| crystal | space group | case | method | result |
|---|---|---|---|---|
| Al₅Mo | P1̄, triclinic | zinc incorporated on the aluminum sublattice (next to 9 Al and 3 Mo), 1 in 30 | r2SCAN | substitutional energy 0.23 eV |
| 2H-MoSe2 | P63/mmc | Sb substituting for Mo, 1 in 8 | HSE06 | computed HOMO-LUMO energy gap ΔE_HL 0.000 eV; total spin moment m_s of the cell 1 μB; largest local magnetic moment (spin contribution) 0.287 μB |
| Fe3Co2Al | P4/mmm | (110) surface, 7.9 Å film | PBEsol | surface formation energy 2.42 J/m2 |
| MoWSe₂Te₂ | P3m1, trigonal | titanium incorporated on the tungsten sublattice, 1 in 4 | rev-vdW-DF2 | lattice parameter a 3.445 Å; c 13.46 Å; ⟨d⟩ from the doped site to its 6 NNs 2.643 Å; relative change in volume per atom 0.473 % |